Computed values

With r2SCAN, we obtain for Si on Hf's site next to interstitial N in monoclinic HfO2 (P21/c) (charge +1, C1 symmetry, local vibrational mode: the 3rd highest of 4, mainly a stretch of O-Si) (remark: its lab check passed, but had no case like this) a harmonic wavenumber of 885 cm-1, a harmonic wavenumber (¹⁵N in place of ¹⁴N at the defect's N) of 884 cm-1, a harmonic wavenumber (³⁰Si in place of ²⁸Si at the defect's Si) of 880 cm-1 and a harmonic wavenumber (¹⁸O in place of ¹⁶O at an O 1.64 Å from the defect's Si) of 859 cm-1.